Calculated properties

1. trigonal ordered Ga0.25Al0.75As0.5Sb0.5 in P3m1, [0001]–[11-20] shear strain: +2.25%: GGA-PBEsol computed bandgap 0.00 eV
2. monoclinic ordered Ba0.5Ca0.5AgAs0.75P0.25 in Cm: GAM (remark: doubtful: the gap is so narrow that the bands may be crossed or inverted) computed bandgap 0.09 eV